{"compound": "BaSrCu2O4", "space_group": "P4/mmm", "method": "r2SCAN+U", "electrons per atom (filled shells, Ba 5p)": 5.9, "band centre from the valence band top (filled shells, Ba 5p) [eV]": -10.97, "electrons per atom (filled shells, Cu 3d)": 9.3, "band centre from the valence band top (filled shells, Cu 3d) [eV]": -4.08, "electrons per atom (filled shells, O 2p)": 5.3, "band centre from the valence band top (filled shells, O 2p) [eV]": -2.13}
{"compound": "Sr6Zn5In", "space_group": "Cmmm", "method": "r²SCAN", "electrons per atom (filled shells, Zn 3d)": 10, "band centre from the Fermi level (filled shells, Zn 3d) [eV]": -7.19, "electrons per atom (filled shells, In 5s)": 1.7, "band centre from the Fermi level (filled shells, In 5s) [eV]": -5.08, "electrons per atom (filled shells, In 5p)": 3.4, "band centre from the Fermi level (filled shells, In 5p) [eV]": -1.01}
{"compound": "CaNi5In7", "space_group": "Imm2", "method": "r²SCAN", "electrons per atom (filled shells, Ni 3d)": 8.9, "band centre from the Fermi level (filled shells, Ni 3d) [eV]": -1.62, "electrons per atom (filled shells, In 5s)": 1.1, "band centre from the Fermi level (filled shells, In 5s) [eV]": -5.94, "electrons per atom (filled shells, In 5p)": 2.3, "band centre from the Fermi level (filled shells, In 5p) [eV]": -3.55}
{"compound": "C10H16O4", "space_group": "P21", "method": "r2SCAN+rVV10", "electrons per atom (filled shells, C 2p)": 2.8, "band centre from the valence band top (filled shells, C 2p) [eV]": -4.43, "electrons per atom (filled shells, H 1s)": 0.7, "band centre from the valence band top (filled shells, H 1s) [eV]": -5.08, "electrons per atom (filled shells, O 2p)": 4.6, "band centre from the valence band top (filled shells, O 2p) [eV]": -3.72}
{"compound": "YScPd2", "space_group": "P4/mmm", "method": "r²SCAN", "electrons per atom (filled shells, Y 4d)": 2.1, "band centre from the Fermi level (filled shells, Y 4d) [eV]": -2.69, "electrons per atom (filled shells, Sc 3d)": 1.7, "band centre from the Fermi level (filled shells, Sc 3d) [eV]": -2.17, "electrons per atom (filled shells, Pd 4d)": 9.3, "band centre from the Fermi level (filled shells, Pd 4d) [eV]": -3.55}
{"compound": "SrGaOsO5", "space_group": "C2/c", "method": "r²SCAN", "electrons per atom (filled shells, Ga 4s)": 0.5, "band centre from the valence band top (filled shells, Ga 4s) [eV]": -6.95, "electrons per atom (filled shells, Ga 4p)": 0.8, "band centre from the valence band top (filled shells, Ga 4p) [eV]": -4.65, "electrons per atom (filled shells, Os 5d)": 5.2, "band centre from the valence band top (filled shells, Os 5d) [eV]": -4.29}
{"compound": "U2Rh2In", "space_group": "P4/mbm", "method": "r²SCAN", "electrons per atom (filled shells, In 5s)": 1.0, "band centre from the Fermi level (filled shells, In 5s) [eV]": -5.76, "electrons per atom (filled shells, In 5p)": 1.9, "band centre from the Fermi level (filled shells, In 5p) [eV]": -2.39}
{"compound": "Hf4Co2In5", "space_group": "P2/m", "method": "r²SCAN", "electrons per atom (filled shells, Hf 5d)": 3.1, "band centre from the Fermi level (filled shells, Hf 5d) [eV]": -2.37, "electrons per atom (filled shells, Co 3d)": 7.8, "band centre from the Fermi level (filled shells, Co 3d) [eV]": -2.29, "electrons per atom (filled shells, In 5s)": 1.0, "band centre from the Fermi level (filled shells, In 5s) [eV]": -6.07}
{"compound": "MnPt2", "space_group": "Cmcm", "method": "r²SCAN", "electrons per atom (filled shells, Mn 3d)": 5.5, "band centre from the Fermi level (filled shells, Mn 3d) [eV]": -3.25, "electrons per atom (filled shells, Pt 5d)": 9.1, "band centre from the Fermi level (filled shells, Pt 5d) [eV]": -3.48}
{"compound": "Mg4Ir2InSi", "space_group": "P-6m2", "method": "r²SCAN", "electrons per atom (filled shells, Si 3p)": 3.4, "band centre from the Fermi level (filled shells, Si 3p) [eV]": -3.44}
{"compound": "Cu2CdGeTe2Se2", "space_group": "Fmm2", "method": "r2SCAN+rVV10", "electrons per atom (filled shells, Cu 3d)": 9.8, "band centre from the Fermi level (filled shells, Cu 3d) [eV]": -2.33, "electrons per atom (filled shells, Cd 4d)": 10, "band centre from the Fermi level (filled shells, Cd 4d) [eV]": -9.19, "electrons per atom (filled shells, Ge 4s)": 1.4, "band centre from the Fermi level (filled shells, Ge 4s) [eV]": -9.96}
{"compound": "ν-dysprosium orthoborate", "method": "r²SCAN", "electrons per atom (filled shells, Dy 5d)": 1.2, "band centre from the valence band top (filled shells, Dy 5d) [eV]": -3.12, "electrons per atom (filled shells, B 2p)": 1.0, "band centre from the valence band top (filled shells, B 2p) [eV]": -4.29, "electrons per atom (filled shells, O 2p)": 4.9, "band centre from the valence band top (filled shells, O 2p) [eV]": -2.57}
{"compound": "Ta5Al4", "space_group": "P63/mcm", "method": "r²SCAN", "electrons per atom (filled shells, Ta 5d)": 4.1, "band centre from the Fermi level (filled shells, Ta 5d) [eV]": -2.21, "electrons per atom (filled shells, Al 3p)": 2.3, "band centre from the Fermi level (filled shells, Al 3p) [eV]": -3.18}
{"compound": "Mg14GaSi", "space_group": "Amm2", "method": "r²SCAN", "electrons per atom (filled shells, Ga 4s)": 1.7, "band centre from the Fermi level (filled shells, Ga 4s) [eV]": -5.92, "electrons per atom (filled shells, Ga 4p)": 3.2, "band centre from the Fermi level (filled shells, Ga 4p) [eV]": -2.87, "electrons per atom (filled shells, Si 3p)": 3.8, "band centre from the Fermi level (filled shells, Si 3p) [eV]": -2.84}
{"compound": "RbKAgAs", "space_group": "P21/m", "method": "r2SCAN+rVV10", "electrons per atom (filled shells, As 4s)": 1.8, "band centre from the valence band top (filled shells, As 4s) [eV]": -9.48, "electrons per atom (filled shells, As 4p)": 4.6, "band centre from the valence band top (filled shells, As 4p) [eV]": -0.96}
{"compound": "LiCoS2", "space_group": "P-3m1", "method": "r²SCAN", "electrons per atom (filled shells, Co 3d)": 7.6, "band centre from the valence band top (filled shells, Co 3d) [eV]": -1.68, "electrons per atom (filled shells, S 3p)": 4.8, "band centre from the valence band top (filled shells, S 3p) [eV]": -3.44}
{"compound": "BaNi(SeO3)2", "space_group": "C2/c", "method": "r2SCAN+U", "electrons per atom (filled shells, Ba 5p)": 6.0, "band centre from the valence band top (filled shells, Ba 5p) [eV]": -10.48, "electrons per atom (filled shells, Ni 3d)": 8.2, "band centre from the valence band top (filled shells, Ni 3d) [eV]": -3.12, "electrons per atom (filled shells, Se 4p)": 2.1, "band centre from the valence band top (filled shells, Se 4p) [eV]": -5.18}
{"compound": "Sc2SbSe", "space_group": "Pnma", "method": "r²SCAN", "electrons per atom (filled shells, Se 4p)": 4.7, "band centre from the Fermi level (filled shells, Se 4p) [eV]": -4.51}
{"compound": "Ca2AuGa4Al3", "space_group": "P-4m2", "method": "r²SCAN", "electrons per atom (filled shells, Al 3p)": 2.3, "band centre from the Fermi level (filled shells, Al 3p) [eV]": -3.59}
{"compound": "Y4CuIn", "space_group": "C2/c", "method": "r²SCAN", "electrons per atom (filled shells, In 5p)": 2.6, "band centre from the Fermi level (filled shells, In 5p) [eV]": -1.66}
{"compound": "Ca3Ni2Ga2", "space_group": "Pbcm", "method": "r²SCAN", "electrons per atom (filled shells, Ni 3d)": 9.0, "band centre from the Fermi level (filled shells, Ni 3d) [eV]": -1.57, "electrons per atom (filled shells, Ga 4s)": 1.5, "band centre from the Fermi level (filled shells, Ga 4s) [eV]": -6.27, "electrons per atom (filled shells, Ga 4p)": 3.1, "band centre from the Fermi level (filled shells, Ga 4p) [eV]": -1.86}
{"compound": "Mn2ZrNbO8", "space_group": "Cmmm", "method": "r2SCAN+U", "electrons per atom (filled shells, Mn 3d)": 4.8, "band centre from the Fermi level (filled shells, Mn 3d) [eV]": -4.72, "electrons per atom (filled shells, Zr 4d)": 1.7, "band centre from the Fermi level (filled shells, Zr 4d) [eV]": -4.78, "electrons per atom (filled shells, Nb 4d)": 2.5, "band centre from the Fermi level (filled shells, Nb 4d) [eV]": -5.18}
{"compound": "Ta5Ru6Ge", "space_group": "Immm", "method": "r²SCAN", "electrons per atom (filled shells, Ta 5d)": 3.8, "band centre from the Fermi level (filled shells, Ta 5d) [eV]": -3.14, "electrons per atom (filled shells, Ru 4d)": 7.3, "band centre from the Fermi level (filled shells, Ru 4d) [eV]": -3.06, "electrons per atom (filled shells, Ge 4s)": 1.3, "band centre from the Fermi level (filled shells, Ge 4s) [eV]": -10.00}
{"compound": "V9GaGeSi", "space_group": "Pmm2", "method": "r²SCAN", "electrons per atom (filled shells, Ge 4s)": 1.3, "band centre from the Fermi level (filled shells, Ge 4s) [eV]": -9.64, "electrons per atom (filled shells, Ge 4p)": 3.3, "band centre from the Fermi level (filled shells, Ge 4p) [eV]": -3.64, "electrons per atom (filled shells, Si 3p)": 3.2, "band centre from the Fermi level (filled shells, Si 3p) [eV]": -3.56}